DFT results

When perovskite RhTbO$_{3}$ is calculated with r2SCAN+U, the enthalpy of formation is -2.55 eV/atom.
When Pb$_{2}$Pt$_{2}$Ba (space group P2$_{1}$/m) is calculated with DFT (r2SCAN), the enthalpy of formation is -0.65 eV/atom.
When PdY$_{3}$ (space group Pnma) is calculated with DFT (r2SCAN), the enthalpy of formation is -0.48 eV/atom.
We ran r2SCAN+rVV10 on FeBeTe$_{2}$ (space group P-4m2) and found that its enthalpy of formation is -0.17 eV/atom.
When GeSe$_{2}$O$_{6}$ (space group P2$_{1}$/c) is calculated with DFT (r2SCAN), the enthalpy of formation is -1.12 eV/atom.
When Ga$_{2}$PdLi (space group Fm-3m) is calculated with r2SCAN+rVV10, the enthalpy of formation is -0.52 eV/atom.
When Cu$_{2}$B$_{2}$SeS$_{3}$ (space group C2) is calculated with DFT (r2SCAN), the enthalpy of formation is -0.37 eV/atom.
We ran r2SCAN+rVV10 on defect chalcopyrite HgGa2Te4 (space group I-4) and found that its enthalpy of formation is -0.35 eV/atom.
When TiSrN$_{2}$ (space group P4/nmm) is calculated with DFT (r2SCAN), the enthalpy of formation is -1.61 eV/atom.
When double perovskite La$_{2}$LiSbO$_{6}$ is calculated with DFT (r2SCAN), the enthalpy of formation is -2.87 eV/atom.
When Ru$_{19}$Zr$_{5}$P$_{12}$ (space group P-62m) (no spin) is calculated with DFT (r2SCAN), the enthalpy of formation is -0.89 eV/atom.
We ran DFT (r2SCAN) on PtPdGe (space group P4/nmm) and found that its enthalpy of formation is -0.46 eV/atom.
We ran DFT (r2SCAN) on Ni$_{2}$ScSi$_{2}$ (space group I4/mmm) and found that its enthalpy of formation is -0.81 eV/atom.
We ran DFT (r2SCAN) on MnLa$_{2}$Ge$_{4}$ (space group Amm2) and found that its enthalpy of formation is -0.68 eV/atom.
When Ir$_{7}$Y$_{3}$B$_{2}$ (space group R-3m) is calculated with DFT (r2SCAN), the enthalpy of formation is -0.80 eV/atom.
When MgZr5N6 (space group C2/m) is calculated with DFT (r2SCAN), the enthalpy of formation is -1.85 eV/atom.
We ran DFT (r2SCAN) on FeNb$_{2}$B$_{2}$ (space group P4/mbm) and found that its enthalpy of formation is -0.67 eV/atom.
We ran DFT (r2SCAN) on NbV2O6 (space group P1) and found that its enthalpy of formation is -2.70 eV/atom.
When Zr$_{3}$Ba$_{4}$O$_{10}$ (space group I4/mmm) is calculated with DFT (r2SCAN), the enthalpy of formation is -3.51 eV/atom.
We ran DFT (r2SCAN) on Mn6CoRu (space group Cmmm) and found that its enthalpy of formation is -0.14 eV/atom.
We ran DFT (r2SCAN) on Sn$_{2}$In$_{2}$CuAgS$_{8}$ (space group Imm2) and found that its enthalpy of formation is -0.57 eV/atom.
We ran DFT (PBEsol) on VTiH$_{4}$ (space group R-3m) and found that its enthalpy of formation is -0.44 eV/atom.
When Zn2Si2AsP3 (space group C2) is calculated with DFT (r2SCAN), the enthalpy of formation is -0.37 eV/atom.
When NbNiSr$_{2}$O$_{6}$ (space group I4/m) is calculated with DFT (r2SCAN), the enthalpy of formation is -2.68 eV/atom.
We ran DFT (r2SCAN) on Ga$_{9}$Pt$_{2}$Y$_{3}$ (space group Immm) and found that its enthalpy of formation is -0.76 eV/atom.
We ran r2SCAN+rVV10 on SnCd$_{2}$Se$_{4}$ (space group I-4) and found that its enthalpy of formation is -0.59 eV/atom.
When HfTe4 (space group P4/mcc) is calculated with r2SCAN+rVV10, the enthalpy of formation is -0.58 eV/atom.
When Sr$_{3}$As$_{2}$O$_{6}$ (space group P-1) is calculated with DFT (r2SCAN), the enthalpy of formation is -2.48 eV/atom.
We ran DFT (r2SCAN) on TiZrC (space group Pmmn) and found that its enthalpy of formation is -0.64 eV/atom.
When Fe3Al2Ge (space group P63/mmc) is calculated with DFT (r2SCAN), the enthalpy of formation is -0.14 eV/atom.
We ran DFT (r2SCAN) on half-Heusler YPdBi (space group F-43m) (no spin) and found that its enthalpy of formation is -1.05 eV/atom.
When Ga$_{2}$Mg$_{3}$Se$_{6}$ (space group R3) is calculated with r2SCANh, the enthalpy of formation is -1.13 eV/atom.